Computed values

Task: estimate the LAK on r2SCAN geometries result for an In atom (with a share of the trapped electrons; neighbours O at 2.32, 2.37 and 2.51 Å; nearest metal Zn at 3.05 Å; 3.56 Å from the defect) at interstitial H (charge -1; as a hydroxyl; nearest metals Ga at 2.4 Å, In at 2.6 Å, Ga at 2.7 Å, Zn at 2.8 Å and In at 3.3 Å) in amorphous InGaZnO4 (a-InGaZnO4) (remark: such values missed their lab check, which had only other elements; a learned potential made the glass; it may ionize in a larger cell; metals trap two of the electrons, and in HSE06 such forms are almost never as stable as charge +1).
Answer: C_Q(¹¹⁵In) 227 MHz and η_Q 0.86

Task: estimate the HSE06 on r2SCAN geometries result for an In atom (bonded to 6 O; 3.97 Å from the defect) at an O vacancy (charge 0; the missing O was bonded to 1 In, 1 Ga and 1 Zn; nearest metals Zn at 1.5 Å, Ga at 1.7 Å, In at 2.1 Å, Ga at 2.9 Å and Zn at 3.5 Å) in amorphous In-Ga-Zn-O (In:Ga:Zn = 2:1:1) (remark: such values missed their lab check, which had only other elements; a learned potential made the glass).
Answer: C_Q(¹¹⁵In) 221 MHz